an ordinary bond between two Si atoms near the boundary between SiO2 and Si0.75Ge0.25(001) epitaxially strained to Si (1.6 Å into the Si0.75Ge0.25 from interface 1, total charge 0, reaction: Si-Si + HCl → Si-Cl + H-Si) was studied in RPBE (remark: one path at one site in one model; not checked against measurements), where its EIS relative to neutral site + HCl(g) equals 1.30 eV and its energy of the final state with respect to the neutral site plus free HCl equals 1.89 eV. Within DD-RSH-CAM, a P(Zn) center in zinc-blende ZnSe (remark: a charge may not be stable) is found to have a q_min (lowest stable charge state) of -2 e. An In atom (bonded to 5 O at 2.07 to 2.17 Å) in a-InGaZnO (In:Ga:Zn = 5:1:3) (defect-free, quenched sample 1) was studied in r²SCAN (remark: such values missed their lab check, which had only other elements; a learned potential made the glass), where its ¹¹⁵In quadrupole coupling C_Q (eQV_zz/h) equals 220 MHz and its EFG asymmetry parameter η equals 0.45. The band of the Hf-O stretch of OH bonded to two Hf (mixed with the skeletal bend at Hf bonded to three Br and three O; one mode per cell) at the reacting site after the step O-H* + HfBr4 → O-HfBr3* + HBr on hydroxyl-terminated monoclinic HfO2(-111) with 2.3 terminal and 2.3 bridged OH per nm² (1.3 nm² cell) was studied in GGA-PBEsol (remark: the product may have lower forms), where its average bond length for the stretching mode equals 2.141 Å. Within r²SCAN+rVV10//rev-vdW-DF2, the reaction CF3C(O)2CHC(CF3)O* → CF2C(O)CHC(CF3)(O)O* + F* on Cu(111) (remark: not checked against measurements) is found to have a reaction energy relative to isolated adsorbed species, without coadsorbate interactions of 0.42 eV. Within harmonic transition-state theory on optB88-vdW//rev-vdW-DF2, bond scission in C2H2* yielding CHC* + H* on Si-terminated TiSi(210) (axes chosen so that b < c < a) (remark: the same calculation in rev-vdW-DF2 missed its lab check on barriers) is found to have a log10 of the forward rate coefficient in s⁻¹ at 200 °C of 0.2, a log10 of the forward rate coefficient in s⁻¹ at 300 °C of 2.5, a log10 of the forward rate coefficient in s⁻¹ at 400 °C of 4.1, a log10 of the site-normalized backward rate constant in s⁻¹ at unit coverages, 300 °C of 6.7 and a log10 of the reaction probability per gas-surface collision at 300 °C of 0.0. gaseous InF3 (name: indium trifluoride) was studied in binary-encounter-Bethe (BEB) theory on Hartree-Fock orbitals with an ωB97M-V threshold (remark: not checked against measurements), where its total electron-impact ionization cross section at 15 eV equals 0.0549 Å², its total electron-impact ionization cross section at 20 eV equals 0.774 Å², its total electron-impact ionization cross section at 30 eV equals 2.53 Å², its total electron-impact ionization cross section at 50 eV equals 4.76 Å², its total electron-impact ionization cross section at 70 eV equals 5.80 Å² and its total electron-impact ionization cross section at 100 eV equals 6.36 Å². a single Ru adatom on Ru(0001) with a 3:1 Ru:Mn mixed surface layer was studied in transition-state theory on PBEsol (remark: not checked against measurements; the added element's arrangement is assumed), where its hopping rate per path in the easiest direction at 25 °C equals 290 s⁻¹, its hopping rate per path in the easiest direction at 100 °C equals 31000 s⁻¹, its hopping rate per path in the easiest direction at 250 °C equals 6.3e+06 s⁻¹ and its hopping rate per path in the easiest direction at 400 °C equals 1.2e+08 s⁻¹. Within rev-vdW-DF2, CH2CHO adsorbed on W(110) is found to have a d_min(C–W), adsorbate C to surface W of 2.30 Å, a d_min(H–W), adsorbate H to surface W of 2.16 Å, a d_min(O–W), adsorbate O to surface W of 2.13 Å, a r_max(C–H), adsorbate-internal bonds of 1.14 Å, a carbon–carbon bond length in the adsorbate of 1.45 Å and an internal C-O bond length of the adsorbate of 1.41 Å. the gas-phase reaction AlEt2Cl → AlHEtCl + C2H4 was studied in PBE0-D3(BJ) (remark: the same calculation in ωB97M-V missed its lab check; the saddle lies below the separated products), where its ΔH^‡(298 K), single step equals 132.3 kJ mol⁻¹ and its one-step entropy change on activation at 298 K and 1 bar equals -13 J/(mol K). Within optB88-vdW on rev-vdW-DF2 geometries, an ordered monolayer of the phosphonic acid C6H7O3P (R-PO(OH)2 → RPO3H* + H*, R = phenyl, H* on a surface anion) on bare (111)-oriented Cu2O surface (remark: not checked against measurements; a non-stoichiometric surface may be more stable; a small difference, which magnifies errors; at one density or more, not every molecule is bonded to the surface; at one density or more, protons moved, so the layer isn't quite the equation's product; at one density or more, includes a rearrangement of the surface) is found to have a ΔE per added molecule (3.23 → 4.84 molecules/nm², ΔE < 0 favorable) of -2.0 eV. Interstitial Re in Al6Re [Cmcm] (Re-Al dumbbell on Al's site, lowest such form found) was studied in PBEsol + dilute-defect thermodynamics with r²SCAN vibrations (remark: not checked against measurements), where its lg cd at thermal equilibrium, 400 °C, stoichiometric material, cd per lattice site equals -17.6, its lg cd at thermal equilibrium, 400 °C, +0.2 at.% Al off stoichiometry, cd per lattice site equals -24.5 and its lg cd at thermal equilibrium, 400 °C, +0.2 at.% Re off stoichiometry, cd per lattice site equals -9.9. layered perovskite Sr3Ti2O7 (Ruddlesden-Popper type) with Ba occupying 4 of the Sr sites in every 2 formula units (lowest arrangement found, stress-free, space group Fmm2, the ideal Ruddlesden-Popper cell's axes a ≤ b) was studied in GGA-PBEsol (remark: the same calculation in r2SCAN+rVV10 missed its lab check; functionals disagree on whether it's polar; the cell is polar, so this may be a frozen ferroelectric's response), where its a-axis soft-mode frequency equals 73 1/cm, its frequency of the b-polarised soft phonon equals 73 1/cm, its c-axis soft-mode frequency equals 165 1/cm, its soft-mode fraction of the ionic dielectric constant along a equals 0.40, its ratio of the soft-mode dielectric strength to the ionic permittivity along b equals 0.40 and its fractional soft-mode contribution to ε_ion along c equals 0.33. Within HSE06, a C(N) center in boron nitride [F-43m] (in its lowest form at each charge) (remark: not checked against measurements) is found to have a relaxation volume in charge state +1 with the Fermi level at the valence band maximum of 3.3 Å³, a relaxation volume for q = +1, EF at the CBM of 3.8 Å³, a gradient of formation energy against tensile biaxial strain, (001) plane, charge +1, p-type limit (EF at VBM) of -130 meV/% and a dE^f/dε under [110] uniaxial tension, charge state +1, EF = EV of -65 meV/%. Within TASK on r²SCAN geometries, diamond-structure Ge (Fd-3m) in which B replaces 0.781% of the atoms (N_B = 3.4×10²⁰ cm⁻³) (periodic array of neutral dopants, at the undoped r2SCAN lattice, no spin-orbit coupling, conduction band edge taken at L) (remark: the same calculation in HSE06 missed its lab check) is found to have a shift of the absorption edge to higher energy in the dopant-free host with the same number of holes in jellium of 0.454 eV, a hole effective mass from the plasma frequency (undoped host in jellium, same p) of 0.250 m_0 and a bare plasma frequency ωp of the pristine host at equal hole density in a uniform neutralising background of 1.37 eV. Within transition-state theory on r²SCAN+rVV10, the reaction O-H* + Mo(NtBu)2(NMe2)2 → O-Mo(NtBu)2(NMe2)* + HNMe2 (Mo(NtBu)2(NMe2)2 = bis(tert-butylimido)bis(dimethylamido)molybdenum) at a full inhibitor layer of butylphosphonic acid (bound by BuPO3H2 + OH* → PC4H10O3* + H2O; 3.4 per nm²) on amorphous SiO2 with 4.1 OH/nm² (1.45 nm² cell, gas at 10 Pa) (remark: not checked against measurements; from a constrained structure, not a true saddle; one patch of a glass that a learned potential made; the slab has a lower form; with estimated vibrations) is found to have a log10 A (s⁻¹), reaction from the adsorbed state, 250 °C of 7.8 and a decadic logarithm of the rate coefficient in s⁻¹ for reaction out of the adsorbed state at 250 °C of -38.2. magnesium monoxide [Fm-3m] (in shear on (001) along [100], other stresses relaxed) was studied in RPBE, where its true shear stress τ at γ = 21% equals 23.2 GPa and its true shear stress τ at γ = 24.5% equals 22.6 GPa. Within r²SCAN, a Zn atom (bonded to 5 O; 2.40 Å from the defect) at interstitial H (charge -1; as a hydroxyl; nearest metals Zn at 2.4 Å, In at 2.6 Å, In at 2.6 Å, Zn at 2.8 Å and In at 3.2 Å) in amorphous InGaZnO4 (remark: not checked against measurements; a learned potential made the glass; it may ionize in a larger cell; metals trap two of the electrons, and in HSE06 such forms are almost never as stable as charge +1; includes a lasting rearrangement of the glass; without the cell's charged background, about 0.2 eV higher per unit of positive charge; with the core hole its sign may differ) is found to have an initial-state Zn 1s binding energy relative to the average for zinc in the defect-free film of 0.01 eV and an initial-state Zn 1s core-level binding energy shift relative to the same atom in the defect-free structure of 0.17 eV. an isolated system of one neutral selenium atom and one neutral yttrium atom (lowest electronic state found, the interaction energy over the bare nuclei's repulsion) was studied in scalar-relativistic r²SCAN (remark: not checked against measurements), where its screening function Φ(R = 0.7 Å) equals 0.0237, its screening function Φ(R = 0.8 Å) equals 0.0166, its screening function Φ(R = 0.9 Å) equals 0.0121, its screening function Φ(R = 1 Å) equals 0.00885, its screening function Φ(R = 1.1 Å) equals 0.00645 and its screening function Φ(R = 1.2 Å) equals 0.00467. Within PBE0-D3(BJ)//ωB97X-D3(BJ), the gas-phase DEA reaction CF3CO + e⁻ → CF3C⁻ + O (parent molecule: trifluoroacetyl radical) (remark: not checked against measurements) is found to have a thermochemical reaction threshold ΔE(0 K) of 5.49 eV. gaseous GaF3(NHMe2) was studied in PBE0-D3(BJ), where its coordination bond length Ga-F, central atom to ligand equals 1.754 Å, its coordination bond length Ga-N, central atom to ligand equals 2.028 Å, its IAO atomic charge at the Ga center equals 1.44 e and its Bader partial charge on the Ga centre equals 2.05 e. The reaction [C4H9O3P]H* + MoO2Cl2 → [C4H9O3P]MoO2Cl* + HCl at a full inhibitor layer of butylphosphonic acid (bound by BuPO3H2 + OH* → PC4H10O3* + H2O; 3.4 per nm²) on amorphous TiO2 with 4.1 OH/nm² (1.46 nm² cell) was studied in ωB97M-V//r²SCAN+rVV10 (remark: not checked against measurements; a chelated product may be lower; one patch of a glass that a learned potential made; the separated products may be too high), where its net reaction energy with reactants and products at infinite separation equals 0.31 eV. Within r²SCAN with HSE06 band edges + a hydrogenic model with r²SCAN's band mass, an Al(Zn) center in inverse spinel dizinc stannate [P4_122] (on the 4a site with 6 O neighbours at a mean 2.13 Å, in the growth that favours it most, with chemical potentials relative to the elements of -4.29 eV for Al and -0.48 eV for Zn) (remark: not checked against measurements) is found to have an E_form at the VBM (q = 0) of 0.61 eV. Mo((CH3)3CN)2(CH3NCH2)(N(CH3)2) adsorbed on Mo(110) was studied in rev-vdW-DF2, where its minimum Mo-Mo bond length between adsorbate and surface equals 2.65 Å, its d_min(C–Mo), adsorbate C to surface Mo equals 2.33 Å, its d_min(H–Mo), adsorbate H to surface Mo equals 2.17 Å, its d_min(N–Mo), adsorbate N to surface Mo equals 1.97 Å, its r_max(Mo–N), adsorbate-internal bonds equals 2.45 Å and its r_max(C–N), adsorbate-internal bonds equals 1.48 Å. rock salt-type ZnO:Be (16.7% of cations) (stress-free, one quasi-random Zn40Be8O48 cell) was studied in HSE06 on r²SCAN+rVV10 geometries (remark: the same calculation in r2SCAN+rVV10 missed its lab check), where its energy above the wurtzite phase equals 327.0 meV per formula unit. A La(Al) center in alpha-aluminium oxide [R-3c] was studied in DD-RSH-CAM, where its q_max (stable charge states) equals 4 e and its q_min (lowest stable charge state) equals 0.00 e. Within DD-RSH-CAM, Mo on La's site in hexagonal La2O3 [P-3m1] (remark: less sure for a partly filled d or f shell; r2SCAN misplaces the host's 4f levels; the host's gap may be too wide) is found to have a transition level ε(2-/-) measured from the VBM of 5.10 eV and a transition level ε(2-/-) measured down from the CBM of 1.18 eV. Within PBEsol + defect scattering theory, interstitial C in Ti5Si3 [P63/mcm] (remark: not checked against measurements; only the initial slope, as a whole at.% may add far less) is found to have a Δρ0,avg/c in the dilute limit of 23.6 μΩ cm per at.%. A pair of substitutional Ti and P atoms on the Al sublattice of aluminium [Fm-3m] (108-site supercell) was studied in RPBE on rescaled r²SCAN geometries (remark: not checked against measurements; takes r2SCAN's k-mesh correction, which is too large for this functional; only an order of magnitude, with no vibrational entropy), where its base-10 logarithm of the mass-action constant for pair formation at 100 °C (dilute solution, concentrations per host atom) equals 3.2 and its base-10 logarithm of the mass-action constant for pair formation at 400 °C (dilute solution, concentrations per host atom) equals 2.4. Within CCSD(T)//ωB97X-D3(BJ), the gas-phase dissociative ionization e⁻ + SbO2 → SbO + O⁺ + 2 e⁻ (remark: not checked against measurements) is found to have a thermochemical reaction threshold ΔE(0 K) of 16.49 eV. Within harmonic transition-state theory on RPBE//rev-vdW-DF2, the reaction BHCl2* → BCl2* + H* on Ni(111) is found to have a log10 of the forward rate coefficient in s⁻¹ at 200 °C of 12.3, a log10 of the forward rate coefficient in s⁻¹ at 300 °C of 12.6, a log10 of the forward rate coefficient in s⁻¹ at 400 °C of 12.8, a log10 of the site-normalized backward rate constant in s⁻¹ at unit coverages, 300 °C of 10.2 and a log10 of the reaction probability per gas-surface collision at 300 °C of -0.8. Ga on Ti's site next to a vacancy of Ti in C54 TiSi2 [Fddd] (in the lowest form on its migration path) was studied in r²SCAN (remark: not checked against measurements), where its P_min, lowest principal value of the elastic dipole tensor Pij (P > 0 for expansion) equals -6.3 eV, its P2, elastic dipole tensor eigenvalue with P1 ≤ P2 ≤ P3 (positive for expansion) equals 1.9 eV and its largest principal value of the elastic dipole tensor (positive for lattice expansion) equals 4.5 eV.